Calculated properties

At the r2SCAN+rVV10 level, C12H10N10Zn (P-1, no. 2) shows a conduction-band density-of-states effective mass of 8.5 m₀, a conduction band effective density of states Nc at room temperature of 6.2e+20 cm⁻³, a gap to the next-higher conduction band of 0.00 eV, a valence-band hole effective mass of 17 m₀, a valence band DOS mass of 9.8 m₀ and a VB effective density of states at room temperature of 7.6e+20 cm⁻³. According to r2SCAN+rVV10, Y3Te2Se (C2/m, no. 12) has a K0 of 71 GPa. According to r2SCAN meta-GGA, SnTe3O8 (Ia-3, no. 206) has a distance between the nearest tellurium and oxygen atoms of 1.88 Å and a distance between the nearest tin and oxygen atoms of 2.05 Å. At the r2SCAN meta-GGA level, Hf2Au (I4/mmm, no. 139) shows a G of 65.4 GPa, a Young modulus of 170 GPa, a Poisson's ratio of 0.30, a calculated density of 15.1 g/cm^3, a B of 144 GPa and a universal anisotropy index A^U of 0.65. According to r2SCAN shifted to the HSE06 gap, Ba2P6O17 (P2_1/c, no. 14) has a static index of refraction (electronic only) of 1.48, a high-frequency relative permittivity of 2.20, a refractive index at 589 nm of 1.49, an optical anisotropy Δn in the long-wavelength limit of 0.036, a birefringence at 589 nm of 0.037 and a constringence of 76. At the r2SCAN meta-GGA level, Y3Ru2Zn4 (C2/m, no. 12) (remark: metallic, and in good metals electrons carry most of the heat) shows a K/G of 2.76, a compressional wave velocity of 4.32 km s⁻¹, a sound velocity vT (shear mode) of 2.14 km s⁻¹, an average sound velocity of 2.40 km s⁻¹, a θ_Debye of 266 K and a minimum phonon thermal conductivity of 0.66 W/(m·K). At the r2SCAN+U level, Ni(VO)2(PO4)2 (P2_1/c, no. 14) shows a highest spin moment in any atom-centred sphere of 1.70 Bohr magnetons and an energy by which the best altermagnetic configuration is favored over the best non-altermagnetic one of -1.5 meV per magnetic atom. According to r2SCAN+rVV10, CsRbSiSeS2 (C2/m) has a conduction-band density-of-states effective mass of 1.8 m₀, a conduction band effective density of states Nc at room temperature of 5.8e+19 cm⁻³, a gap to the next-higher conduction band of 0.52 eV, a valence-band hole effective mass of 1.8 m₀, a valence band DOS mass of 2.1 m₀ and a VB effective density of states at room temperature of 7.6e+19 cm⁻³.